Formula	Space group	System	Theory	Remark	ΔEf [eV]
Au4CuSn3	P-6m2	neutral Cu-on-Sn antisite (site 2 of 2), 32-atom cell, from the pure elements	r²SCAN	doubtful	0.8
ordered Y3In0.75Al0.25	P4/mmm, #123	neutral V_Y (site 1 of 5), 32-atom cell, μi = μi(pure element)	r²SCAN+D3(BJ)	-	1.3